Computed values

When the SrSi–Si(001) interface, with Te segregation is calculated with r²SCAN with HSE06 band edges (remark: this method failed its lab check), the electron barrier is 0.22 eV and the hole barrier is 0.89 eV. When the Td-WTe₂–monolayer GaS interface is calculated with r²SCAN+rVV10 with HSE06 band edges (remark: this method failed a lab check: a barrier's change between two contacts, against spectra), the electron barrier is 1.172 eV and the hole barrier is 2.102 eV. We ran r²SCAN+rVV10 with HSE06 band edges on the PbO(001)/Nb(110) interface and found that its electron barrier is 0.57 eV. When the ZrGe–6H-SiC(0001) interface is calculated with r²SCAN with HSE06 band edges (remark: this method failed its lab check), the electron barrier is 0.98 eV and the hole barrier is 1.93 eV. When HfC on β-Ga2O3(001) is calculated with r²SCAN with HSE06 band edges (remark: this method failed its lab check), the electron barrier is -0.09 eV and the hole barrier is 4.28 eV. When the Pd₃Sn–InP(001) interface is calculated with r²SCAN with HSE06 band edges (remark: this method failed its lab check), the electron barrier is 0.18 eV and the hole barrier is 1.16 eV. When the Eu–AlAs(001) interface is calculated with r²SCAN with HSE06 band edges (remark: this method failed a lab check: a barrier's change between two contacts on one III–V crystal; this method failed a lab check: a barrier's change between two nitrides or other such compounds on Si or Ge), the electron barrier is 0.41 eV and the hole barrier is 1.58 eV. We ran r²SCAN+rVV10 with HSE06 band edges on the LaOBr(001)/RuAl(110) interface and found that its electron barrier is 1.45 eV. When the La–AlN(0001) interface is calculated with r²SCAN with HSE06 band edges (remark: this method failed its lab check), the electron barrier is 2.63 eV and the hole barrier is 2.98 eV. We ran r²SCAN+rVV10 with HSE06 band edges on the Td-WTe₂–monolayer ZrSe₃ interface (remark: this method failed a lab check: a barrier's change between two contacts, against spectra) and found that its electron barrier is 0.371 eV and its hole barrier is 0.853 eV. When the HfRu–Si(001) interface is calculated with r²SCAN with HSE06 band edges (remark: this method failed its lab check), the electron barrier is 0.26 eV and the hole barrier is 0.86 eV. We ran r²SCAN with HSE06 band edges on the AuPb₂–GaN(0001̄) interface (remark: this method failed its lab check) and found that its electron barrier is 1.98 eV and its hole barrier is 1.17 eV.